Computed values

Compound & Space group & System & Method & Result \\
\hline
trigonal Ce$_2$GeCl$_2$ & P$\bar{3}$m1 & at 4 GPa & rev-vdW-DF2 & density of states within about 0.2 eV of the Fermi level 2.632 states/eV per atom; spin polarisation near the Fermi level 87.98 %; largest spin moment on one atom 0.806 μB \\
monoclinic SnPt$_2$Si & P2$_1$/m & - & DFT-PBEsol & density of states within about 0.2 eV of the Fermi level 0.327 states/eV per atom \\
orthorhombic NiIrCoTa & Pmmm & - & DFT (r2SCAN) & density of states within about 0.2 eV of the Fermi level 0.317 states/eV per atom; mean Fermi velocity 4.196 10⁵ m/s; spin polarisation near the Fermi level -49.94 %; largest spin moment on one atom 1.026 μB; orbital moment of the most magnetic element 0.071 μB \\
HfWAg & P4/nmm & on the lattice of HfTaAg & DFT-PBEsol & density of states within about 0.2 eV of the Fermi level 0.466 states/eV per atom \\